Calculations on CaF2-type CoSi₂ with GGA-PBE yield a lattice constant a of 5.372 Å, a density of 4.933 g/cm³, a mean distance to the nearest neighbour of 2.326 Å and a shortest distance between two atoms of 2.326 Å. When it is measured, a = 5.35 Å (C1) and the density is 4.9 g/cm³ (cubic, 298 K).